Computed values

When a vanadium atom occupying a zirconium lattice site in Na$_{2}$O$_{6}$TeZr [R$\bar{3}$] (1/4 substitution) is calculated with r2SCAN, the total spin moment m$_{s}$ of the cell is 1 Bohr magnetons and the max. atomic spin moment m$_{s}$ is 1.040 Bohr magnetons. When the (100) Ag$_{2}$Br$_{2}$Cl$_{3}$Cs$_{3}$ surface [I4/mmm] (7.7 Å thick layer) is calculated with HSE06, the IP is 5.81 eV. When AgInMgSSe$_{2}$ [Cm] is calculated with PBEsol, the volume is 25.7 Å3/atom. When a (110) film of MnAu8Cu2 (about 8 Å thick (on the ordered crystal's own axes), with Pd for the outermost Au) is calculated with r2SCAN, the N(E) within ~0.2 eV of E$_{F}$ is 0.279 states/eV per atom. We ran PBEsol on an indium atom occupying a germanium lattice site (In$_{Ge}$) in wurtzstannite Cu$_{2}$GeHgS$_{4}$ (1/4 substitution) and found that its substitution energy E$_{sub}$ is -0.07 eV. We ran PBEsol on a silicon atom occupying an aluminum lattice site (Si$_{Al}$) (site 2 of 3) in ordered Ga$_{0.625}$Al$_{0.375}$As [R3m] (1/9 substitution) and found that its substitution energy E$_{sub}$ is 1.62 eV. When a neutral vacancy on the barium sublattice (V$_{Ba}$) in Ba$_{2}$O$_{6}$PbSc [Fm$\bar{3}$m] (30 atoms/cell) is calculated with r2SCAN+rVV10, the N(E) within ~0.4 eV of E$_{F}$ is 0.881 states/eV per atom. When the (11-20) surface of ScCuOS [R-3m] (9.0 Å film) is calculated with r2SCAN+rVV10, the conduction band minimum below the vacuum level is 3.74 eV. When a neutral silicon-on-palladium antisite (Si$_{Pd}$) in La$_{2}$PdSi$_{3}$ [Fmmm] (24-atom host supercell, chemical potentials taken from the elemental phases) is calculated with PBEsol, the defect formation enthalpy ΔH$_{f}$ is 1.04 eV. When HfS$_{4}$Se$_{4}$Sn$_{3}$ [Cm] is calculated with HSE06+D3, the mean interlayer d-spacing is 6.264 Å. When a two-dimensional structure of Nb$_{2}$S$_{4}$Se$_{2}$W [Cm] (N = 2 layers) is calculated with r2SCAN+D3(BJ), the average nearest-neighbor distance ⟨d$_{NN}$⟩ is 2.453 Å, the thickness d from the bottommost to the topmost atom is 9.461 Å and the mean interlayer d-spacing is 6.203 Å. We ran HSE06 on the (110) surface of rutile VO2 [P42/mnm] (9.6 Å film) and found that its theoretical energy band gap is 0.00 eV. Experimentally, bulk VO2 (monoclinic) has a band gap of 0.6 eV (semiconducting phase, approximate value). We ran PBEsol on a neutral vacancy on the nitrogen sublattice (V$_{N}$) (next to 3 Mo and 3 W) in MoN$_{6}$TaW$_{4}$ [P$\bar{6}$m2] (48-atom host supercell, chemical potentials taken from the elemental phases) and found that its defect formation enthalpy ΔH$_{f}$ is 0.37 eV. When an indium atom occupying a tin lattice site (In$_{Sn}$) in Au$_{2}$PtSn$_{3}$ [R$\bar{3}$c] (1/12 substitution) is calculated with r2SCAN+SOC, the N(E) within ~0.4 eV of E$_{F}$ is 0.369 states/eV per atom. When CsKSnZn [P2$_{1}$/m] is calculated with PBEsol, the theoretical largest eigenvalue gap in the neighborhood of the Fermi level is 0.243 eV and the theoretical E$_{LUMO}$ − E$_{HOMO}$ is 0.243 eV. We ran HSE06 on Sn4Si4C3Ge5 [P1] and found that its N(E) within ~0.4 eV of E$_{F}$ is 0.057 states/eV per atom. We ran PBEsol on Sc$_{2}$SnZn$_{2}$ [P4/mbm] and found that its elastic stiffness constant C$_{44}$ is 66.18 GPa, its VRH Poisson's ratio is 0.233, its longitudinal wave velocity of the polycrystalline aggregate is 5.162 km s⁻¹, its v$_{t}$ (polycrystal) is 3.047 km s⁻¹ and its Debye temperature derived from elastic moduli is 376.8 K. When CaMo$_{2}$O$_{6}$ [C2/m] is calculated with HSE06, the max. atomic spin moment m$_{s}$ is 0.847 Bohr magnetons. When the (100) S$_{2}$Sc$_{2}$Se surface [Immm] (11.1 Å thick layer) is calculated with HSE06, the conduction band minimum below the vacuum level is 3.58 eV. When a neutral vacancy on the calcium sublattice (V$_{Ca}$) (site 3 of 3) in Ba$_{5}$Ca$_{5}$Sr$_{2}$ [C2/m] (36-atom host supercell, chemical potentials taken from the elemental phases) is calculated with PBEsol, the defect formation enthalpy ΔH$_{f}$ is 0.88 eV. We ran SG4 on an antimony atom occupying a tin lattice site (Sb$_{Sn}$) in Se$_{4}$SnTi [P$\bar{3}$m1] (1/6 substitution) (remark: doubtful: it includes the strain energy of another functional's geometry) and found that its substitution energy E$_{sub}$ is 0.70 eV. When Bi substituting for Hf (3-fold site) in Hf8C4N [R-3m] (1 in 16) is calculated with PBEsol, the substitution energy E$_{sub}$ is 4.01 eV. We ran r2SCANh on a neutral vacancy on the germanium sublattice (V$_{Ge}$) (next to 2 Ge and 2 Si) in ordered Si$_{0.5}$Ge$_{0.5}$ [P$\bar{4}$m2] (64 atoms/cell) and found that its max. atomic spin moment m$_{s}$ is 0.155 Bohr magnetons. We ran HISS on the (10$\bar{1}$1) AuHfN surface [R$\bar{3}$m] (12.1 Å thick layer) (remark: doubtful: the cells may differ in a second way, such as a distortion that only some of them made, so their differences needn't come from the stated change) and found that its IP is 4.86 eV.